Computed values

Q: What does r²SCAN give for MgZr in R-3m?
A: The softest optical mode frequency at q = 0 (negative if unstable) is 111.7 1/cm.

Q: What does MACE-MPA-0+D3(BJ) (machine-learned potential) give for InSbSe₃ in R3m (-1.5% biaxial strain in the (0001) plane)?
A: The softest optical mode frequency at q = 0 (negative if unstable) is 43.41 1/cm.

Task: estimate the DFT-LDA result for wurtzite AlN in P63mc (-1.5% biaxial strain in the (0001) plane, other dimensions held).
Answer: softest optical mode frequency at q = 0 (negative if unstable) 233.5 1/cm

Task: estimate the r²SCAN result for ZrTi₃O₈ in P2/m.
Answer: softest optical mode frequency at q = 0 (negative if unstable) -117.9 1/cm